{"compound": "180° domain boundary on (10-10) in wurtzite Al0.917Mg0.056Ta0.028N", "system": "zigzag-type IDB*, one random solid-solution snapshot, N = 216 sites", "method": "r2SCAN+rVV10", "remark": "not checked against measurements", "domain wall energy density [mJ/m²]": 238, "mean DW migration barrier, planar wall, per step [mJ/m²]": 528}
{"compound": "(010) 180° domain wall in orthorhombic Pca21 HfO2", "system": "wall model: tetragonal pattern reversed, polar layers in register (local Pbca symmetry), ε_biaxial = +2% across the polar axis", "method": "HSE06 on r2SCAN+rVV10 geometries", "remark": "not checked against measurements", "domain wall energy density [mJ/m²]": 37.5, "wall-migration barrier for the entire wall advancing one step, each O staying in its own cation tetrahedron [mJ/m²]": 610.7}
{"compound": "the 180° domain wall on (010) in polar orthorhombic (Pca21) Hf0.5Zr0.5O2", "system": "with the tetragonal pattern kept and the polar layers in register, cations ordered in planes that alternate along c, at +1% biaxial strain across the polar axis", "method": "GGA-PBEsol", "remark": "not checked against measurements", "domain wall energy density [mJ/m²]": 309, "wall-migration barrier for the entire wall advancing one step, each O staying in its own cation tetrahedron [mJ/m²]": 54.1, "difference in polarization between the two sides of the wall, O staying in its cation tetrahedron [μC cm⁻²]": 101.8}
{"compound": "180° domain boundary on (31-40) in wurtzite GaN", "system": "kinked IDB*, kink spacing 3½ cells, migrating by kink motion, +2% biaxial strain perpendicular to the polar axis", "method": "LDA on r2SCAN+rVV10 geometries", "remark": "not checked against measurements", "domain wall energy density [mJ/m²]": 342, "domain-wall sideways-motion barrier per unit area (entire wall advancing one step) [mJ/m²]": 134.1}
{"compound": "the 180° domain wall on (31-40) in wurtzite ZnO", "system": "an IDB* with a kink every 3½ cells, whose step moves those kinks, at +1% biaxial strain across the polar axis", "method": "GGA-PBEsol", "remark": "not checked against measurements", "domain wall energy density [mJ/m²]": 166.5, "domain-wall sideways-motion barrier per unit area (entire wall advancing one step) [mJ/m²]": 55.1, "polarization change from one side of the DW to the other [μC cm⁻²]": 162.2}
{"compound": "(100) 180° domain wall in orthorhombic Pca21 Zr0.75Hf0.25O2", "system": "with the tetragonal pattern reversed and the polar layers in register, cations ordered with one Hf in each 12-atom cell", "method": "LDA on r2SCAN+rVV10 geometries", "remark": "not checked against measurements", "domain wall energy density [mJ/m²]": 229.1, "barrier for the whole domain wall to move one step, with oxygen crossing the cation plane [mJ/m²]": 60.1}
{"compound": "(11-20) 180° domain wall in R3c LiNbO3", "system": "Y DW, biaxial strain ⊥ Ps: +3%", "method": "r2SCAN+rVV10", "remark": "not checked against measurements", "domain wall energy density [mJ/m²]": 154.5, "domain-wall sideways-motion barrier per unit area (entire wall advancing one step) [mJ/m²]": 35.3, "field needed to eliminate the energy barrier to moving the whole wall at 0 K [MV/cm]": 2.5, "polarization change from one side of the DW to the other [μC cm⁻²]": 155.9, "wall-normal expansion [pm]": -5, "largest Bloch-like polar displacement in the wall [Å]": 0.04}
{"compound": "(110) 180° domain wall in orthorhombic Pca21 ZrO2", "system": "with the tetragonal pattern reversed and the polar layers shifted by half a cell", "method": "r²SCAN", "remark": "not checked against measurements", "domain wall energy density [mJ/m²]": 535.8, "wall-migration barrier for the entire wall advancing one step, each O staying in its own cation tetrahedron [mJ/m²]": 232.7, "difference in polarization between the two sides of the wall, O staying in its cation tetrahedron [μC cm⁻²]": 103.1}
{"compound": "the 180° domain wall on (11-20) in wurtzite Ga0.875Sc0.125N", "system": "the armchair inversion boundary, one random arrangement of 240 sites", "method": "LDA on r2SCAN+rVV10 geometries", "remark": "not checked against measurements", "domain wall energy density [mJ/m²]": 340, "mean DW migration barrier, planar wall, per step [mJ/m²]": 277}
{"compound": "180° domain boundary on (11-20) in wurtzite Al0.583Sc0.208Y0.208N", "system": "armchair polarity-inversion boundary, single sample of random alloy occupancy over 240 sites", "method": "LDA on r2SCAN+rVV10 geometries", "remark": "not checked against measurements", "domain wall energy density [mJ/m²]": 176, "mean DW migration barrier, planar wall, per step [mJ/m²]": 124}
{"compound": "the 180° domain wall on (11-20) in wurtzite CuI", "system": "the armchair inversion boundary, at -3% biaxial strain across the polar axis", "method": "r²SCAN", "remark": "not checked against measurements; a lower form on the path isn't counted", "domain wall energy density [mJ/m²]": 0.3}
{"compound": "180° domain boundary on (10-10) in wurtzite Zn0.917Mg0.083O", "system": "zigzag-type IDB*, one random solid-solution snapshot, N = 216 sites", "method": "LDA on r2SCAN+rVV10 geometries", "remark": "not checked against measurements", "domain wall energy density [mJ/m²]": 187, "mean DW migration barrier, planar wall, per step [mJ/m²]": 257}
{"compound": "the 180° domain wall on (11-20) in wurtzite Al0.583Mg0.208Hf0.208N", "system": "the armchair inversion boundary, one random arrangement of 240 sites", "method": "r2SCAN+rVV10", "remark": "not checked against measurements", "domain wall energy density [mJ/m²]": 232, "mean DW migration barrier, planar wall, per step [mJ/m²]": 163}
{"compound": "180° domain boundary on (21-30) in wurtzite BeO", "system": "IDB* with kinks 2.5 u.c. apart, migration step = shift of the existing kinks", "method": "r2SCAN+rVV10", "remark": "not checked against measurements", "domain wall energy density [mJ/m²]": 258.3, "domain-wall sideways-motion barrier per unit area (entire wall advancing one step) [mJ/m²]": 195.3, "field needed to eliminate the energy barrier to moving the whole wall at 0 K [MV/cm]": 33, "polarization change from one side of the DW to the other [μC cm⁻²]": 248.6}
{"compound": "180° domain boundary on (21-30) in wurtzite AlN", "system": "kinked IDB*, kink spacing 2½ cells, migrating by kink motion, +3% biaxial strain perpendicular to the polar axis", "method": "GGA-PBEsol", "remark": "not checked against measurements", "domain wall energy density [mJ/m²]": 242.7, "domain-wall sideways-motion barrier per unit area (entire wall advancing one step) [mJ/m²]": 128.9, "polarization change from one side of the DW to the other [μC cm⁻²]": 237.9}
{"compound": "180° domain boundary on (10-10) in wurtzite Zn0.500Mg0.500O", "system": "zigzag-type IDB*, one random solid-solution snapshot, N = 216 sites", "method": "r2SCAN+rVV10", "remark": "not checked against measurements", "domain wall energy density [mJ/m²]": 160, "mean DW migration barrier, planar wall, per step [mJ/m²]": 208}